Calculated properties

freestanding (100)-oriented ZrO2 thin film 6 cation layers thick, cut from the ferroelectric orthorhombic Pca2_1 phase, polar c axis, 1×2 surface cell (51 Å²), unpassivated, 1 Be_Zr + 1 V_O per cell, Be in the subsurface (second) cation layer by PBEsol on r2SCAN+rVV10 geometries (remark: the same calculation in r2SCAN+rVV10 missed its lab check; the doped film is only metastable with the dopants in the middle; includes a rearrangement of a face with the dopants in the middle) => Be segregation energy relative to the film centre, negative when favourable -0.865 eV per Be